First-principles data

* Pbcn FeAl3Si2(001)/I-4 zinc indium telluride (100) interface: r2SCAN+rVV10 shortest distance across 2.52 Å, interface dipole -0.632 eV
* Pm-3m ThTe(110) on Pnma K2SO4(001): r2SCAN+rVV10 shortest distance across 2.57 Å, interface dipole 3.08 eV
* Pm-3m NdCd(110) on P31c Si3N4(10-10): r2SCAN+rVV10 shortest distance across 2.24 Å, interface dipole -1.04 eV
* Im-3m Nb(110) on I-42d CuBSe2(110): r2SCAN+rVV10 shortest distance across 2.16 Å, interface dipole 0.442 eV
* I4/mmm titanium trialuminide (112)/P3121 gallium phosphate (10-10) interface: r2SCAN+rVV10 shortest distance across 1.89 Å, interface dipole 0.257 eV
* Fm-3m platinum(111)/F-43m indium phosphide (111)B interface: r2SCAN+rVV10 shortest distance across 2.30 Å, interface dipole 0.763 eV
* Fm-3m copper(110)/Fd-3m gadolinium titanate (110) interface, lattice match 2: r2SCAN+rVV10 shortest distance across 1.94 Å, interface dipole 1.36 eV
* R-3m B13C2(01-15)/Fd-3m silicon(110) interface: r2SCAN+rVV10 shortest distance across 1.83 Å, interface dipole 0.216 eV